First-principles data

Q: What does PBEsol+D3 give for RbPbBi (P63mc)?
A: The computed Eg (direct) is 0.422 eV.